Task: estimate the r2SCAN on HSE06 geometries result for Os on Si's site in 4H-SiC (P63mc) (4H polytype, charge +2, spin 1, on the quasi-cubic site of Si, about C3v symmetry, nucleus: Si with 4 C at 1.87 to 1.94 Å, 3.16 Å from the atom with the most spin, mean of 9 alike) (remark: the isotropic part lacks core polarization).
Answer: A_iso(²⁹Si) -18.4 MHz and anisotropic ²⁹Si hyperfine constant b (A∥ = a + 2b) -2.77 MHz